DFT results

crystal & space group & case & method & remark & formation enthalpy [eV per atom] & measured \\
\hline
Cd$_{4}$Te$_{3}$Se & Cm, No. 8 & - & PBEsol+D3(BJ) & - & -0.3 & - \\
Y6NiGe2 & P-62m & - & DFT (PBEsol) & - & -0.5 & - \\
ZnRhSc$_{2}$ & Fm$\bar{3}$m, No. 225 & - & rMS-RPBEl & doubtful: it includes the strain energy of another functional's geometry & -0.7 & - \\
Ba2Sr2Bi2S & I4/mmm & - & AM05 & - & -1.4 & - \\
corundum-type V2O3 & R-3c & - & DFT (PBEsol) & doubtful & -2.4 & formation enthalpy = -1226 kJ/mol (298 K) \\
Pt$_{2}$RhMg$_{3}$ & P$\bar{3}$m1, No. 164 & - & DFT (PBEsol) & - & -0.7 & - \\
Zr$_{3}$O$_{2}$Se$_{3}$Te & Cm, No. 8 & - & MACE-MPA-0 (machine-learned potential) & doubtful: it includes the strain energy of another functional's geometry & -1.8 & - \\
Ti3Ir2NiGa3 & P-62m & - & HSE06 hybrid DFT & doubtful: it includes the strain energy of another functional's geometry & -0.9 & - \\
ZnAgPd$_{2}$ & P4/mmm, No. 123 & - & r²SCAN+SOC & - & -0.4 & - \\
MoNbHf$_{4}$N$_{6}$ & Amm2, No. 38 & - & DFT (PBEsol) & - & -1.5 & - \\
Mg4IrCu2 & R-3m & - & DFT (PBEsol) & - & -0.1 & - \\
spinel In$_{2}$CdO$_{4}$ & - & - & r2SCAN meta-GGA & - & -1.7 & - \\
ZnCu$_{6}$ & R$\bar{3}$, No. 148 & - & DFT-LDA & doubtful: it includes the strain energy of another functional's geometry & 0.0 & - \\
HfZr3CN3 & P4mm & - & r²SCAN+SOC & doubtful: it includes the strain energy of another functional's geometry & -1.7 & - \\
Rb2Na2MgCd3Bi4 & Fmm2 & - & r2SCAN meta-GGA & - & -0.4 & - \\
Ba3Hf3As5P & Cm & - & MS0 & doubtful: it includes the strain energy of another functional's geometry & -1.1 & - \\
GaNi$_{2}$P & P2$_{1}$/c, No. 14 & - & r²SCAN+rVV10 & - & -0.5 & - \\
Cd2Hg8Se3S5Te2 & C2 & - & r2SCAN meta-GGA & - & -0.3 & - \\
TaNiP & Pnma & - & HSE06 hybrid DFT & doubtful: it includes the strain energy of another functional's geometry & -0.9 & - \\
HfSbSe$_{4}$ & C2/m, No. 12 & sheet, 1 layer & rVV10 & - & -0.6 & - \\
CdMgCa$_{2}$Sr$_{2}$P$_{4}$ & Cm, No. 8 & - & r2SCAN meta-GGA & - & -1.2 & - \\
ziesite (V$_{2}$Cu$_{2}$O$_{7}$) & - & - & r2SCAN meta-GGA & not the ground state & -1.9 & - \\
Ge$_{2}$BiSb$_{3}$Te$_{8}$ & Pm, No. 6 & sheet, 1 layer & r²SCAN+rVV10 & - & -0.1 & - \\
Sn$_{2}$CuAs$_{3}$ & Cc, No. 9 & - & MACE-MPA-0 (machine-learned potential) & - & -0.1 & - \\